{"formula": "triclinic tetrathiafulvalene (C6H4S4)", "case": "at 1 GPa", "xc": "HSE06+D3(BJ)", "theoretical E_gap [eV]": 2.48}
{"formula": "orthorhombic CV3", "sg": "Cmcm, No. 63", "xc": "optB86b-vdW", "N(E) within ~0.2 eV of E_F [states/eV per atom]": 0.543}